According to DEVSIM, from AMSET on HSE06's bands, ScInO3 (R-3) (carriers: holes, level: amset-hse06, length: 16, thickness: 5, oxide: 1, gates: 2, supply: 0.7, off: -8) has an on-state current of the p-type transistor of 258 μA/μm.